First-principles data

crystal, symmetry, system, functional, result, experiment
Ca2NbBiO6 (calcium niobium bismuth oxide), "R3, rhombohedral", -, PBEsol, onset of strong absorption (10 per μm) 2.907 eV; reflectance at 589 nm 19.51 %; refractive index at 589 nm 2.582; extinction coefficient at 589 nm 0.000; refractive index at 193 nm 1.875; extinction coefficient at 193 nm 1.492, -
ordered CdS0.25Se0.25Te0.5, "I-42m, tetragonal", -, PBE0, onset of strong absorption (10 per μm) 2.990 eV; reflectance at 589 nm 23.69 %; refractive index at 589 nm 2.879; extinction coefficient at 589 nm 0.209; refractive index at 193 nm 2.792; extinction coefficient at 193 nm 2.143, -
Zn5HgS5Se, "P3m1, trigonal", -2.4% strain applied along the [0001] axis, TASK, onset of strong absorption (10 per μm) 4.072 eV; reflectance at 589 nm 16.74 %; refractive index at 589 nm 2.385; extinction coefficient at 589 nm 0.000; refractive index at 193 nm 2.756; extinction coefficient at 193 nm 1.130, -
ZnO, P3m1, +2.4% biaxial strain in the (0001) plane, M08-HX, onset of strong absorption (10 per μm) 5.917 eV; reflectance at 589 nm 7.017 %; refractive index at 589 nm 1.721; extinction coefficient at 589 nm 0.000; refractive index at 193 nm 1.940; extinction coefficient at 193 nm 0.326, unstrained ZnO (P63mc): refractive index 2.02
Ca4HfPtO8 (calcium hafnium platinum oxide), "P2/m, monoclinic", -1.5% (010) biaxial strain, HSE06, onset of strong absorption (10 per μm) 4.837 eV; reflectance at 589 nm 11.94 %; refractive index at 589 nm 2.056; extinction coefficient at 589 nm 0.000; refractive index at 193 nm 2.192; extinction coefficient at 193 nm 0.833, -
AlKSiO4, "I-4, tetragonal", -0.5% (001) biaxial strain, mBJ, onset of strong absorption (10 per μm) 9.504 eV; reflectance at 589 nm 2.919 %; refractive index at 589 nm 1.412; extinction coefficient at 589 nm 0.000; refractive index at 193 nm 1.486; extinction coefficient at 193 nm 0.000, "unstrained AlKSiO4 (kalsilite, P63): refractive index 1.54 (at 589 nm, anisotropic crystal)"
YScO3, Pnma, -3% uniaxial strain along [001], r2SCAN, onset of strong absorption (10 per μm) 5.442 eV; reflectance at 589 nm 12.93 %; refractive index at 589 nm 2.123; extinction coefficient at 589 nm 0.000; refractive index at 193 nm 2.855; extinction coefficient at 193 nm 1.000, -
TiS2O6, "P-3m1, trigonal", at the lattice parameters of ZrS2O6, r2SCAN+D3(BJ), onset of strong absorption (10 per μm) 2.650 eV; reflectance at 589 nm 17.66 %; refractive index at 589 nm 2.447; extinction coefficient at 589 nm 0.077; refractive index at 193 nm 1.340; extinction coefficient at 193 nm 0.172, -
CuScS2O8, "C2/m, monoclinic", -, TASK, onset of strong absorption (10 per μm) 6.153 eV; reflectance at 589 nm 5.773 %; refractive index at 589 nm 1.633; extinction coefficient at 589 nm 0.000; refractive index at 193 nm 2.053; extinction coefficient at 193 nm 0.521, -
In5BAs6, "Pm, monoclinic", -, TASK, onset of strong absorption (10 per μm) 1.943 eV; reflectance at 589 nm 33.01 %; refractive index at 589 nm 3.600; extinction coefficient at 589 nm 0.579; refractive index at 193 nm 1.697; extinction coefficient at 193 nm 2.317, -
Ba3ZnSe4, R-3c, -, evGW@r2SCAN, onset of strong absorption (10 per μm) 3.926 eV; reflectance at 589 nm 15.23 %; refractive index at 589 nm 2.280; extinction coefficient at 589 nm 0.000; refractive index at 193 nm 2.794; extinction coefficient at 193 nm 1.429, -
CaSn2S3, P-3m1, at 4.5 GPa, r2SCAN, onset of strong absorption (10 per μm) 1.951 eV; reflectance at 589 nm 39.08 %; refractive index at 589 nm 4.239; extinction coefficient at 589 nm 0.618; refractive index at 193 nm 1.148; extinction coefficient at 193 nm 2.211, -
InGa3AsSb3, Amm2, -, r2SCAN+D3(BJ), onset of strong absorption (10 per μm) 1.599 eV; reflectance at 589 nm 41.84 %; refractive index at 589 nm 4.251; refractive index at 193 nm 0.893; extinction coefficient at 193 nm 2.414, -
Sc6TeO12, R-3, at 4 GPa, TM, onset of strong absorption (10 per μm) 4.907 eV; reflectance at 589 nm 14.29 %; refractive index at 589 nm 2.215; extinction coefficient at 589 nm 0.000; refractive index at 193 nm 2.748; extinction coefficient at 193 nm 1.244, -
LaY5Sc2O12 (lanthanum yttrium scandium oxide), "P1, triclinic", -, PBEsol, onset of strong absorption (10 per μm) 4.853 eV; reflectance at 589 nm 13.46 %; refractive index at 589 nm 2.159; extinction coefficient at 589 nm 0.000; refractive index at 193 nm 2.465; extinction coefficient at 193 nm 1.151, -
CsKCa2As2, P4mm, -, r2SCAN, onset of strong absorption (10 per μm) 2.532 eV; reflectance at 589 nm 24.65 %; refractive index at 589 nm 2.969; extinction coefficient at 589 nm 0.083; refractive index at 193 nm 1.008; extinction coefficient at 193 nm 0.985, -